Calculated properties

Nb4V2Mo3 (P-3m1), (10-10) surface, 7.8 Å film by DFT-r2SCAN -> E_vac − E_F 3.83 eV
Mg₃Pt₂PdGa₃ (P-62m), (10-10) surface, thickness t = 12.0 Å by DFT-r2SCAN -> E_vac − E_F 3.99 eV
TaNb₅Ru₆ (Immm), (010) surface, thickness t = 10.3 Å by DFT-r2SCAN -> E_vac − E_F 4.05 eV
Pt4Cu3Al (C2/m), (100) surface, 9.9 Å film by DFT-PBEsol -> E_vac − E_F 5.13 eV
L12 Pd₃Ag, (111) surface, thickness t = 11.3 Å by rMS-RPBEl -> E_vac − E_F 4.87 eV
Y2FeCo3 (P63/mmc), (10-10) surface, 8.8 Å film by DFT-PBEsol -> E_vac − E_F 2.92 eV
Sc₃MnAl₃Si₂ (P-62m), (10-10) surface, thickness t = 17.1 Å by DFT-r2SCAN (remark: not the ground state) -> E_vac − E_F 3.34 eV
AgCuAu2Sn2 (Immm), (100) surface, 6.0 Å film by DFT-r2SCAN -> E_vac − E_F 4.49 eV
Y₃Al (Pm-3m), (311) surface, thickness t = 8.5 Å by DFT-r2SCAN -> E_vac − E_F 3.14 eV
Au₃Ge₂ (P-1), (100) surface, thickness t = 19.5 Å by DFT-PBEsol -> E_vac − E_F 4.69 eV
BaRhB (P4/nmm), (101) surface, 10.8 Å film by DFT (LDA) -> E_vac − E_F 3.31 eV
Ge4C, (11-20) film, about 7 Å thick ({110} on the underlying cubic axes) by DFT (LDA) -> E_vac − E_F 4.52 eV